compound  method  remark  thermochemical reaction threshold ΔE(0 K) [eV]
the gas-phase ion-pair formation e⁻ + ZnEt(OH) → Zn(OH)⁻ + C2H5⁺ + e⁻  PBE0-D3(BJ)//ωB97X-D3(BJ)  not checked against measurements  9.54
gas-phase dissociative electron attachment e⁻ + GaMeI → GaI + CH3⁻  PBE0-D3(BJ)//ωB97X-D3(BJ)  not checked against measurements  1.06